crystal; symmetry; system; functional; remark; result
C₂SiTi₃; P6₃/mmc, No. 194; (0001)-plane biaxial strain: +3%, cell clamped out of plane; CHGNet 0.3.0 (machine-learned potential); -; "energy relative to the unstrained cell 24.91 meV/atom; mean in-plane stress, positive in tension 10.29 GPa"
W3MoO12; P4; -0.5% biaxial strain in the (001) plane; PET-OMAD-S (machine-learned potential); -; "energy relative to the unstrained cell 0.302 meV/atom; mean in-plane stress, positive in tension -0.727 GPa"
MoS₂ (molybdenum(IV) sulfide); -; sheet, under an in-plane biaxial strain of -1.2%; MACE-MPA-0 (machine-learned potential); -; "energy relative to the unstrained cell 5.458 meV/atom; mean in-plane stress, positive in tension -2.512 N/m"
AlGa₅P₆; C222, No. 21; (001) in-plane biaxial strain of -1.2%; GFN1-xTB (tight binding); -; "energy relative to the unstrained cell 2.172 meV/atom; mean in-plane stress, positive in tension -1.329 GPa"
PbSb2O6-type SrSb2O6; P-31m; -3.6% biaxial strain in the (0001) plane; PET-OMat-S (machine-learned potential); -; "energy relative to the unstrained cell 34.55 meV/atom; mean in-plane stress, positive in tension -10.53 GPa"
Cu₂O₄SnZn; P3̄m1, No. 164; (0001)-plane biaxial strain: -1.5%, cell clamped out of plane; SevenNet-0 (machine-learned potential); -; "energy relative to the unstrained cell 3.984 meV/atom; mean in-plane stress, positive in tension -3.217 GPa"
MgO₄Zn₃; I4̄2m, No. 121; (001) in-plane biaxial strain of -1.5%; DFT-PBE; -; "energy relative to the unstrained cell 1.907 meV/atom; mean in-plane stress, positive in tension -1.610 GPa"
beta-AsLiO₅V; -; uniaxially strained by -0.75% along [100]; SevenNet-0 (machine-learned potential); -; "energy relative to the unstrained cell 0.102 meV/atom; uniaxial stress, positive in tension -0.382 GPa"
alpha-magnesium dichloride; R3̄m, No. 166; (0001) in-plane biaxial strain of -1.2%; MACE-MPA-0+D3(BJ) (machine-learned potential); -; "energy relative to the unstrained cell 1.979 meV/atom; mean in-plane stress, positive in tension -1.226 GPa"
CsCuCl₃ (cesium trichlorocuprate(II)); C222₁, No. 20; (001) in-plane biaxial strain of +1%; BLYP+D3; -; "energy relative to the unstrained cell 0.856 meV/atom; mean in-plane stress, positive in tension 0.465 GPa"
NiSi₂Zr; Pmn2₁, No. 31; (001) in-plane biaxial strain of +0.5%; MACE-MPA-0 (machine-learned potential); -; "energy relative to the unstrained cell 0.565 meV/atom; mean in-plane stress, positive in tension 1.280 GPa"
SiO2; Fd-3m; +1% biaxial strain in the (111) plane, other dimensions held; DFT-PBEsol; -; "energy relative to the unstrained cell 3.740 meV/atom; mean in-plane stress, positive in tension 3.394 GPa"
Ba3Cd2As4; C2/m; -0.5% biaxial strain in the (100) plane; DFT-PBE; -; "energy relative to the unstrained cell 0.447 meV/atom; mean in-plane stress, positive in tension -0.433 GPa"
AlMo₆Pt; Pm3̄, No. 200; uniaxially strained by +0.75% along [111]; EAM (force field); -; "energy relative to the unstrained cell 0.667 meV/atom; uniaxial stress, positive in tension 1.788 GPa"
CuAu-ordered Ga2PAs; P-4m2; +1% biaxial strain in the (001) plane, other dimensions held; r2SCAN+rVV10; -; "energy relative to the unstrained cell 3.246 meV/atom; mean in-plane stress, positive in tension 2.067 GPa"
ZrTiO4; I-4m2; -3% uniaxial strain along [001]; rigid-ion Morse (force field); -; "energy relative to the unstrained cell 7.203 meV/atom; uniaxial stress, positive in tension -6.023 GPa"
CaFe2O4; Cmcm; +1% uniaxial strain along [001]; rigid-ion Morse (force field); -; "energy relative to the unstrained cell 0.748 meV/atom; uniaxial stress, positive in tension 2.301 GPa"
T′-La2CuO4; I4/mmm; +1% uniaxial strain along [100]; PBE+D3; -; "energy relative to the unstrained cell 0.652 meV/atom; uniaxial stress, positive in tension 1.430 GPa"
GaIn₃N₄; Pm, No. 6; (001) in-plane biaxial strain of +0.75%; DFT (LDA); -; "energy relative to the unstrained cell 1.071 meV/atom; mean in-plane stress, positive in tension 1.976 GPa"
WSe₂ (tungsten diselenide); -; sheet, under an in-plane biaxial strain of +4%; Stillinger-Weber (force field); -; "energy relative to the unstrained cell 44.78 meV/atom; mean in-plane stress, positive in tension 5.306 N/m"
AlAsInP; Pmm2, No. 25; uniaxially strained by -2% along [100]; DFT-PBEsol; -; "energy relative to the unstrained cell 2.929 meV/atom; uniaxial stress, positive in tension -1.985 GPa"
HgMgSe₂; P3m1, No. 156; uniaxially strained by -1.5% along [11̄00]; SevenNet-l3i5 (machine-learned potential); -; "energy relative to the unstrained cell 0.814 meV/atom; uniaxial stress, positive in tension -0.592 GPa"
sphalerite (zinc(II) sulfide); -; (111) in-plane biaxial strain of -0.5%; CHGNet 0.3.0 (machine-learned potential); -; "energy relative to the unstrained cell 0.247 meV/atom; mean in-plane stress, positive in tension -0.502 GPa"
SSn₆; P3̄1c, No. 163; (0001)-plane biaxial strain: +1%, cell clamped out of plane; GFN1-xTB (tight binding); -; "energy relative to the unstrained cell 4.176 meV/atom; mean in-plane stress, positive in tension 3.118 GPa"
LiNbO3-type magnesium metasilicate; -; ε = -2.4% along [11̄00], all other strain components zero; rigid-ion Morse (force field); -; "energy relative to the unstrained cell 7.263 meV/atom; uniaxial stress, positive in tension -11.27 GPa"
AlCu; R3̄m, No. 166; (101̄0) in-plane biaxial strain of -0.5%; CHGNet 0.3.0 (machine-learned potential); -; "energy relative to the unstrained cell 0.268 meV/atom; mean in-plane stress, positive in tension -0.572 GPa"
CdHgSTe; P3m1; -0.5% uniaxial strain along [0001]; PBEsol+D3; -; "energy relative to the unstrained cell 0.116 meV/atom; uniaxial stress, positive in tension -0.280 GPa"
rock-salt LiCl; Fm-3m; -1% biaxial strain in the (001) plane; PBE+D3(BJ); -; "energy relative to the unstrained cell 1.241 meV/atom; mean in-plane stress, positive in tension -0.876 GPa"
body-centered cubic molybdenum; -; (001)-plane biaxial strain: +1.5%, cell clamped out of plane; DFT-PBE; doubtful; energy relative to the unstrained cell 13.04 meV/atom
HfZrN2; P-6m2; -3% uniaxial strain along [0001]; PET-MAD-S 1.6 (machine-learned potential); -; "energy relative to the unstrained cell 15.75 meV/atom; uniaxial stress, positive in tension -14.40 GPa"
HfNi₄Sn; F4̄3m, No. 216; (001)-plane biaxial strain: +2%, cell clamped out of plane; PET-OMAD-S (machine-learned potential); -; "energy relative to the unstrained cell 11.59 meV/atom; mean in-plane stress, positive in tension 6.690 GPa"
21R-silicon carbide; -; uniaxially strained by +4.5% along [11̄00]; MEAM (force field); -; "energy relative to the unstrained cell 22.65 meV/atom; uniaxial stress, positive in tension 15.65 GPa"